With PBEsol, we obtain for Y3PdCd2 [P-3m1] a volume of 23.4 Å³ per atom. With PET-MAD-S 1.6+D3(BJ) (machine-learned potential), we obtain for C6H6IP [P21/m] an E_form of 0.03 eV atom⁻¹. With MACE-MPA-0 (machine-learned potential), we obtain for Cs4CdZnPb2 [C2/m] a volume of 47.3 Å³ per atom. Calculations on VGaO3 [R3c] with r2SCAN yield a maximum site-projected spin moment of 1.873 μB. With r2SCAN+D3(BJ), we obtain for WZrS4 [Cmm2] an E_form of -1.19 eV atom⁻¹. With HSE06@PBE, we obtain for ZnHfSe3 [R-3] (external pressure of 6 GPa) a calculated direct band gap of 1.997 eV. With PBEsol+SOC, we obtain for 4H-metallic silver [P6_3/mmc] a calculated band gap of 0.00 eV. Measurements on Ag (phase not stated) find a band gap of 0 eV (a metal, no gap). With PBEsol+DMFT, we obtain for Fe11Si [Cmmm] a max. long-lived d moment (PM state) of 2.178 μB and a largest equal-time local magnetic moment of any d shell of 2.529 μB. Calculations on Cs3OsO4 [I4/mmm] with SCAN yield a net magnetization of 0.12 μB/atom. Calculations on yttrium platinum borocarbide [I4/mmm] (+2% axial strain in the [001] direction) with rev-vdW-DF2 yield a calculated band gap of 0.00 eV. As measured, unstrained YPt2B2C (LuNi2B2C type, I4/mmm) has a band gap of 0 eV (a metal, no gap). Calculations on Ba2MnO3 [P-3m1] with PBEsol yield a net magnetization of 0.83 μB/atom. With LAK, we obtain for Mn7CuN2 [P4/mmm] a net magnetization of 2.51 μB/atom. With HSE06, we obtain for CaPbMo2O8 [I-4] an average electron effective mass of 1.76 m_e. With PBEsol, we obtain for KLaZrSnO6 [I-4] (-2% (110) biaxial strain) a calculated band gap of 3.99 eV. With r2SCAN, we obtain for Sc2MnTeO8 [Cmmm] (ferromagnetic (010) sheets with alternating magnetization) a density ρ of 4.918 g/cm^3 and a nearest-neighbor distance averaged over all atoms of 1.926 Å. Calculations on CsRbCaFeH6 [P3m1] with LDA (remark: doubtful: the gap is so narrow that the bands may be inverted) yield a directional harmonic mean hole mass ⟨1/m_h*⟩⁻¹ of 5.576 m_e. Calculations on MoSi2C3 [Cmc2_1] with r2SCAN yield an E_form of 0.11 eV atom⁻¹. With WC, we obtain for CuAuLi8 [I41/a] (+1% biaxial strain in the (001) plane) a calculated band gap of 0.00 eV. Calculations on Au2CuSn4 [C2/m] with LDA yield a calculated band gap of 0.00 eV. Calculations on PdPb3 [Pmmn] with r2SCAN yield a volume of 26.9 Å³ per atom. Calculations on ZrFeSb [P6_3mc] with PBEsol yield a net magnetization of 0.31 μB/atom. Calculations on SrCaNI [P6_3mc] with PBEsol yield a B_0 of 51 GPa. With LAK, we obtain for Ba2Zn2GeSn [P-6m2] (+3% axial strain in the [0001] direction) a density of electronic states g(E) within roughly 0.2 eV on either side of the Fermi level of 0.249 states/eV per atom. With HSE06, we obtain for Rb2KCu3Sb2 [R-3m] a calculated band gap of 1.89 eV.